Task: estimate the Boltzmann equation in r2SCAN result for Ca<sub>3</sub>PbSe<sub>4</sub> (R-3m, rhombohedral) (temperature: 300).
Answer: κ<sub>l</sub>,avg (300 K, phonon BTE, r2SCAN) 2.22 W/(m K), smallest principal value of the lattice thermal conductivity tensor at 300 K calculated with the r²SCAN functional 1.71 W/(m K), ratio of maximum to minimum directional lattice thermal conductivity at 300 K from the Boltzmann transport equation with the r2SCAN functional 1.45, ⟨Γ/ω⟩ (phonon BTE, r2SCAN, 300 K) 2.14 % and off-diagonal share of the lattice thermal conductivity at 300 K from r2SCAN Boltzmann transport 9.74 %

Q: What does DFT-HSE06 give for calcium pyroniobate (Ca<sub>2</sub>Nb<sub>2</sub>O<sub>7</sub>) (Fd-3m, cubic)?
A: The computed smallest valence-to-conduction band separation at the same k-point is 3.05 eV, the crystal density is 4.45 g/cm³ and the energy relative to competing phases is 39 meV per atom.
Experiment gives Ca2Nb2O7 (P21) a density of 4.39 g/cm³.